Simulation summary

An In atom (with a share of the trapped electrons; neighbours O at 2.06, 2.14 and 2.25 Å; nearest metal Ga at 2.68 Å; 2.27 Å from the defect) at an O vacancy (charge 0; the missing O was bonded to 1 In, 1 Ga and 2 Zn; nearest metals Ga at 1.8 Å, In at 2.3 Å, Zn at 2.5 Å, Zn at 2.5 Å and Zn at 3.2 Å) in InGaZnO4 (amorphous) was studied in DFT-r2SCAN (remark: a learned potential made the glass), where its change in s-orbital occupation in the atomic sphere relative to the same atom in the defect-free structure equals 0.13.